We ran PBE on NbWSe₄ [P6̄m2, #187] and found that its density of states within about 0.4 eV of the Fermi level is 0.396 states/eV per atom.

We ran PBE+D3(BJ) on a two-dimensional crystal of WSSe and found that its formation energy is -0.6 eV/atom.

When a two-dimensional crystal of BiSbSTe₂ (2L, θ = 180°, Te atop Sb) is calculated with r2SCAN+D4 (remark: doubtful), the ionization potential is 5.0 eV.

When ZrHfO₄ [Cmmm, #65] is calculated with PBE, the formation energy is -3.5 eV/atom.

When a two-dimensional crystal of VSSe is calculated with PBE+D3(BJ) (remark: doubtful), the work function is 5.4 eV.

When a two-dimensional crystal of MoTe₂ (2L, θ = 180°, Te-over-hollow registry) is calculated with rev-vdW-DF2, the ionization potential is 5.1 eV.

When Zr₂MoWGe₄Si₄ [Pmm2, #25] (1:1 superlattice) is calculated with PET-OMAD-S (machine-learned potential), the volume is 15 Å³/atom.

We ran LDA on a two-dimensional crystal of WS₂ (bilayer, 0° twist, S atop S) and found that its electron affinity is 4.1 eV.

When a two-dimensional crystal of WSeTe (2L, θ = 180°, Se-over-hollow registry) is calculated with HSE06@PBE, the calculated band gap is 1.4 eV.

When InAl3P4 [Amm2] is calculated with CHGNet 0.3.0 (machine-learned potential), the volume is 22 Å³/atom.

When Sn₄SSe₃ [Pm, #6] is calculated with rev-vdW-DF2, the formation energy is -0.5 eV/atom.

When a sheet of InTe (two layers, turned 180°, Te over a hollow) is calculated with r2SCAN+D3(BJ), the electron affinity is 3.9 eV.

We ran PBE on MnNiSeTe [P3m1, #156] and found that its density of states within about 0.4 eV of the Fermi level is 0.547 states/eV per atom, its spin polarisation near the Fermi level is 18.82 % and its largest spin moment on one atom is 3.704 μB.

When FeRuSiP [Pm, #6] (1:1 superlattice) is calculated with PBE, the magnetic moment is 0.1 μB/atom.

We ran r2SCAN on Cd₄TeSSe₂ [P3m1, #156] (3:3 superlattice) and found that its volume is 30 Å³/atom.

When a two-dimensional crystal of InGaSeTe (parallel-stacked bilayer, Te on top of In) is calculated with PBE+D3(BJ), the calculated band gap is 1.0 eV.